{"formula": "ordered WS0.5Se1.5", "sg": "P3m1, No. 156", "xc": "GFN1-xTB (tight binding)", "relative energy vs. the P-3m1 ordering with 20% heteroatomic pairs [meV/atom]": -2.893}
{"formula": "Mo2SeTe3", "sg": "P-3m1", "case": "P-3m1 order with 5% unlike pairs", "xc": "PET-MAD-S 1.6 (machine-learned potential)", "remark": "doubtful: it includes the strain energy of another functional's geometry", "relative energy vs. the P-3m1 ordering with 20% heteroatomic pairs [meV/atom]": 1.997}